DFT results

Al2GaInO6 [#8], -1% uniaxial strain along [100] by DFT-PBE → strain energy 0.333 meV/atom, tension-positive uniaxial stress -0.711 GPa
zinc-blende GaN, uniaxially strained by +2.4% along [001], zero transverse strain by Tersoff (force field) → strain energy 5.734 meV/atom, tension-positive uniaxial stress 6.647 GPa
Mg5ZnO6 [C2/m], -3% biaxial strain in the (001) plane by PBEsol+D3 → strain energy 21.63 meV/atom, direction-averaged in-plane stress σ<sub>ip</sub> (positive for tension) -12.93 GPa
Sc<sub>2</sub>GaAlO<sub>6</sub> [Cm], ε_[100] = +1.5%, uniaxial by DFT-PBEsol → strain energy 0.901 meV/atom, tension-positive uniaxial stress 1.995 GPa
layered perovskite Sr<sub>2</sub>MoO<sub>4</sub> [I4/mmm], +0.8% (100) biaxial strain by SevenNet-l3i5 (machine-learned potential) → strain energy 1.398 meV/atom, direction-averaged in-plane stress σ<sub>ip</sub> (positive for tension) 1.852 GPa
MnFeNi2 [Pmmm], -3.6% uniaxial strain along [001], other dimensions held by MEAM (force field) (remark: doubtful: it relaxed to a cell whose proportions differ from the given one's by over 8%) → strain energy 14.43 meV/atom, tension-positive uniaxial stress -11.79 GPa
TiZnGa<sub>2</sub> [P4/mmm], uniaxially strained by +1.5% along [001], zero transverse strain by PET-OMat-S (machine-learned potential) → strain energy 1.853 meV/atom, tension-positive uniaxial stress 2.583 GPa
LiSbO<sub>2</sub> [P4mm], ε_[110] = +1.6%, uniaxial by DFT (LDA) → strain energy 2.043 meV/atom, tension-positive uniaxial stress 2.870 GPa